When PtAlSi (F-43m, #216) is calculated with DFT (r2SCAN), the Young's modulus is 121 GPa.

When Cs6Ta5NbBrF35 (P1, #1) is calculated with r2SCAN+rVV10, the Young's modulus is 15 GPa.

When CoRh2Zn (P4/mmm, #123) is calculated with DFT (r2SCAN), the Young's modulus is 224 GPa.

We ran DFT (r2SCAN) on BeS (Cc, #9) and found that its Young's modulus is 138 GPa.

We ran r2SCAN+D4 on GeSi4H2 (P-3m1, #164) and found that its Young's modulus is 68 GPa.

We ran DFT (r2SCAN) on Ta6Ru6AsTe23 (Cm, #8) and found that its Young's modulus is 40 GPa.

We ran DFT (r2SCAN) on ordered Cs0.5Na0.5Sn0.25Si2.75As2.5P0.5 (Pm, #6) and found that its Young's modulus is 45 GPa.

We ran r2SCAN+U on KAg23Ni7InF48 (P-1, #2) and found that its Young's modulus is 42 GPa.

When Mg6Zn5In2Sb2O18F2 (I-4, #82) is calculated with DFT (r2SCAN), the Young's modulus is 170 GPa.